Simulation summary

| compound | system | method | remark | result |
|---|---|---|---|---|
| H-covered Si(001)-2×1, strained by +3.0% in its plane | reaction Si2H6(g) + H* → SiH3* + SiH4(g) (exchange with a surface group; the molecule's Si atom gives one of its own H atoms to the leaving group, and takes the surface's) at a surface Si atom, 2.51 nm² cell | RPBE//r2SCAN+rVV10 | not checked against measurements | adsorption energy before reaction (negative if bound) 0.35 eV; reaction energy (from the separated reactants to the separated products) -0.11 eV; reaction energy (from the separated reactants to the adsorbed products, before desorption) 0.04 eV; desorption energy of the gaseous product -0.15 eV |
| α-cristobalite SiO2 cut along the (101) plane and hydroxylated to 4.9 Q³ Si–OH groups per nm² | etch step (*O)3Si(OH) + H2O(g) → (*O)2Si(OH)2 + *OH (H2O breaking the Si-O back bond, with a neighbouring group of the surface as the proton's relay), periodic slab with a lateral area of 1.63 nm² | r2SCAN+rVV10 | not checked against measurements | adsorption energy before reaction (negative if bound) -0.75 eV; reaction energy (from the separated reactants to the product) 0.50 eV; reaction energy (from the separated reactants to the product, at the best site found) -0.16 eV |
| hydrogen-terminated germanium (110) with one Ge-H bond per top-layer atom | etch step (*Ge)(*GeH)2GeH + HF(g) → (*GeH)2GeHF + *GeH (HF breaking the Ge-Ge back bond), periodic slab with a lateral area of 1.36 nm² | rev-vdW-DF2//r2SCAN+rVV10 | not checked against measurements | adsorption energy before reaction (negative if bound) -0.13 eV; reaction energy (from the separated reactants to the product) 0.18 eV |
| Si(001)-(2×1) with spectator H adatoms and a single Ge atom buried directly below the reaction site | reaction SiH2Cl2(g) → SiH2Cl* + Cl* (dissociative adsorption) at the two atoms of one dimer (bare Si and bare Si), 2.36 nm² slab cell | rev-vdW-DF2//r2SCAN+rVV10 | not checked against measurements | adsorption energy before reaction (negative if bound) -0.39 eV; reaction energy (from the separated reactants to the product) -2.23 eV |
| hydroxylated m-HfO2(-111) (2.3 terminal OH nm⁻², 2.3 bridging OH nm⁻²) | reaction OH* + aniline → NHPh* + H2O (surface group's replacement), 1.31 nm² slab cell | rev-vdW-DF2//r2SCAN+rVV10 | not checked against measurements | adsorption energy before reaction (negative if bound) -1.38 eV; reaction energy (from the separated reactants to the separated products) 0.25 eV; reaction energy (from the separated reactants to the separated products, at the best site found) 0.24 eV; reaction energy (from the separated reactants to the adsorbed products, before desorption) -0.78 eV; desorption energy of the gaseous product 1.03 eV |
| MgCl2(10-14) slab | ligand transfer Cl* + Hacac → acac* + HCl, which hands acac to a top Mg atom (originally bonded to 5 Cl), lateral cell area of 1.56 nm² | r2SCAN+rVV10 | not checked against measurements | adsorption energy before reaction (negative if bound) -1.31 eV; reaction energy (from the separated reactants to the separated products) -0.13 eV; reaction energy (from the separated reactants to the adsorbed products, before desorption) 0.19 eV |
| 4H-SiC(0001), with one H on each top Si atom | reaction Si-H* + HfCl4 → Si-HfCl3* + HCl (ligand exchange on a hydrogen-ended surface), 0.98 nm² slab cell | HSE06-D3(BJ)//r2SCAN+rVV10 | not checked against measurements; on the hexagonally stacked one of this polytype's two terraces | adsorption energy before reaction (negative if bound) -0.53 eV; reaction energy (from the separated reactants to the separated products) 1.78 eV; reaction energy (from the separated reactants to the adsorbed products, before desorption) 1.54 eV; desorption energy of the gaseous product 0.24 eV |